First-principles data

Within rev-vdW-DF2//r²SCAN+rVV10, MoO2Cl2 adsorbed on a full inhibitor layer of 3-hexyne (bound by hexyne + H* → C6H11*; 2.8 per nm²) on wz-CoO(0001) with 5.7 bridging OH nm⁻², as a model of the native oxide on cobalt (surface cell area 1.40 nm²) (remark: not checked against measurements; this method nearly closes the oxide's gap) is found to have a molecular adsorption energy, E(surface + molecule) − E(surface) − E(molecule) of -0.48 eV.

The reaction O-H* + Ru(tmm)(CO)3 → O-Ru(CO)3(tmm·H)* (Ru(tmm)(CO)3 = tricarbonyl(trimethylenemethane)ruthenium) at a full inhibitor layer of 1,3-diisopropylimidazol-2-ylidene (bound by IiPr + H* → C9H17N2*; 0.7 per nm²) on methylated amorphous SiO2 (a model of SiOCH), with 2.8 Si-CH3 and 1.4 OH per nm² (1.45 nm² cell, gas at 10 Pa) was studied in transition-state theory on optB88-vdW//r²SCAN+rVV10 (remark: not checked against measurements; one patch of a glass that a learned potential made; the product can fall back, so it assumes a further step that takes 1 s; the slab may have a lower form; with estimated vibrations), where its log10(net TOF / s⁻¹) at 150 °C, without competing reactions equals -25.0, its log10(net TOF / s⁻¹) at 250 °C, without competing reactions equals -22.9 and its log10(net TOF / s⁻¹) at 350 °C, without competing reactions equals -21.5.

The reaction [C3H7O]* + Ru(EtCp)2 → EtCp* + [C3H7O]Ru(EtCp) (Ru(EtCp)2 = bis(ethylcyclopentadienyl)ruthenium) at a full inhibitor layer of isopropanol (bound by iPrOH → C3H7O* + ½ H2; 3.4 per nm²) on bare copper(111) (1.48 nm² supercell, gas pressure 10 Pa) was studied in transition-state theory on rev-vdW-DF2//r²SCAN+rVV10 (remark: not checked against measurements; a lower path may exist; an inhibitor lifts off the surface, over an unknown barrier; from a constrained structure, not a true saddle; includes a rearrangement of the surface; the products lie above the transition state; the top may be a constrained point on the way into the layer; with estimated vibrations), where its log10(net TOF / s⁻¹) at 150 °C, without competing reactions equals -24.7, its log10(net TOF / s⁻¹) at 250 °C, without competing reactions equals -19.3 and its log10(net TOF / s⁻¹) at 350 °C, without competing reactions equals -15.7.

Within transition-state theory on optB88-vdW//r²SCAN+rVV10, the reaction O-H* + Hf(NMe2)4 → O-Hf(NMe2)3* + HNMe2 (Hf(NMe2)4 = tetrakis(dimethylamido)hafnium) at a full inhibitor layer of bis(dimethylamino)dimethylsilane (bound by SiMe2(NMe2)2 + H* → SiC4H12N* + C2H7N; 2.0 per nm²) on amorphous MoO3 with 4.1 OH/nm² (model of the native oxide on Mo) (1.46 nm² supercell, gas pressure 10 Pa) (remark: not checked against measurements; one patch of a glass that a learned potential made; with estimated vibrations) is found to have an Ea for desorption of the gaseous product (Arrhenius, 250 °C) of 0.92 eV and a log10 k_des (k_des in s⁻¹) for the gaseous product at 250 °C of 9.9.

H2 adsorbed on a full inhibitor layer of butanethiol (bound by BuSH → C4H9S* + H*; 5.1 per nm²) on bare C54-TiSi2(001) (1.57 nm² cell) was studied in transition-state theory on rev-vdW-DF2//r²SCAN+rVV10 (remark: r2SCAN+rVV10 missed its lab check on layers' densities and losses; the slab has a lower form), where its log10[k_des,mol (s⁻¹)] at 150 °C equals 12.3, its log10[k_des,mol (s⁻¹)] at 250 °C equals 12.2, its log10[k_des,mol (s⁻¹)] at 350 °C equals 12.1 and its log10[k_des,mol (s⁻¹)] at 450 °C equals 12.0.

The reaction C5HF6O2* + H2 → Hhfac + H* at a full inhibitor layer of hexafluoroacetylacetone (enol) (bound by Hhfac → C5HO2F6* + ½ H2; 2.8 per nm²) on TiN(100) (clean surface) (surface cell area 1.78 nm²) was studied in optB88-vdW//r²SCAN+rVV10 (remark: r2SCAN+rVV10 missed its lab check on layers' densities and losses; its electronic state is in doubt; other bonds change too), where its reaction energy including product desorption, relative to the separated reactants equals 2.76 eV.

The reaction Ru(acac)2* + H2 → RuH(acac)* + Hacac on amorphous Ta2O5 with 4.7 OH per nm², carrying the product of O-H* + Ru(acac)3 → O-Ru(acac)2* + Hacac (surface cell area 1.27 nm²) was studied in r²SCAN+rVV10 (remark: not checked against measurements; a higher saddle may lie on the way; a structure isn't fully relaxed; an unconfirmed saddle; one patch of a glass that a learned potential made; the slab has a lower form), where its energy of the transition state with respect to the separated reactants equals 0.68 eV.

Within r²SCAN+rVV10, MoCl5 adsorbed on a full inhibitor layer of butanethiol (bound by BuSH + NH2* → C4H9S* + NH3; 3.4 per nm²), less one molecule per cell, on Si(100)-(2×1) surface with one NH2 and one H per dimer and all NH2 groups aligned on one side of the row (surface cell area 1.18 nm²) (remark: not checked against measurements) is found to have a molecular adsorption energy, E(surface + molecule) − E(surface) − E(molecule) of -1.16 eV.